First-principles data

We ran DFT (r2SCAN) on tetragonal Cu4PdAg7Ta4 [I4mm] (remark: doubtful) and found that its formation energy referenced to the P4/mmm phases of TaAg2Cu and TaPd2Cu is -0.938 meV atom⁻¹.